First-principles data

[r²SCAN+D3(BJ)] WReS4 in Cm, (100) biaxial strain, ε∥ = +3%, ε⊥ = 0 (remark: doubtful: the average over energy may be far from the value at the Fermi level itself, and can even change the other way): density of states within about 0.2 eV of the Fermi level = 0.426 states/eV per atom
[PBE] ordered Hf0.6Zr0.2Ti0.2N in Imm2, +0.75% (001) biaxial strain: density of states within about 0.2 eV of the Fermi level = 0.348 states/eV per atom, energy relative to the unstrained cell = 2.012 meV/atom, mean in-plane stress, positive in tension = 3.741 GPa
[r²SCAN+rVV10] C15 ZrMo2 in Fd-3m, -0.8% (001) biaxial strain: density of states within about 0.2 eV of the Fermi level = 0.510 states/eV per atom
[PBEsol] CoAg in Pm-3m: density of states within about 0.2 eV of the Fermi level = 1.088 states/eV per atom, spin polarisation near the Fermi level = -73.10 %, elastic constant C11 = 143.9 GPa, elastic constant C12 = 164.9 GPa, elastic constant C44 = 123.8 GPa, largest spin moment on one atom = 1.766 μB
[PBE] GaTa in P6_3/mmc (remark: doubtful): density of states within about 0.2 eV of the Fermi level = 0.278 states/eV per atom
[LDA (VWN)] MoSb2 in Pnnm, in the unit cell of CrSb2: density of states within about 0.2 eV of the Fermi level = 0.787 states/eV per atom
[r²SCAN] AuCuSn2 in Pnnm: density of states within about 0.2 eV of the Fermi level = 0.312 states/eV per atom
[LDA] mercuric telluride in P6_3/mmc (remark: doubtful): density of states within about 0.2 eV of the Fermi level = 0.402 states/eV per atom
[rev-vdW-DF2] Cd4SSeTe2 in Pm: density of states within about 0.2 eV of the Fermi level = 0.240 states/eV per atom
[r²SCAN] Ti2Ag in I4/mmm, at 1.5 GPa: density of states within about 0.2 eV of the Fermi level = 0.617 states/eV per atom, mean Fermi velocity = 3.656 10⁵ m/s
[PBEsol] WCO4 in F-43m, at 1.5 GPa: density of states within about 0.2 eV of the Fermi level = 0.600 states/eV per atom
[RPBE] Hf2TiNbN4 in Pmmm: density of states within about 0.2 eV of the Fermi level = 0.385 states/eV per atom
[PBEsol] CsInMoS4 in F-43m, on the lattice of CsLiMoS4: density of states within about 0.2 eV of the Fermi level = 0.716 states/eV per atom
[PBE] ordered W0.5Mo0.5N in P-3m1, +3% (0001) biaxial strain: density of states within about 0.2 eV of the Fermi level = 0.460 states/eV per atom, mean Fermi velocity = 6.811 10⁵ m/s, mean in-plane stress, positive in tension = 17.74 GPa
[MS2] PtAgCuAl in F-43m, in the unit cell of NiAgCuAl: density of states within about 0.2 eV of the Fermi level = 0.286 states/eV per atom, mean Fermi velocity = 11.40 10⁵ m/s
[LAK] VNb2N3 in Immm: density of states within about 0.2 eV of the Fermi level = 0.394 states/eV per atom, spin polarisation near the Fermi level = 20.79 %, largest spin moment on one atom = 1.887 μB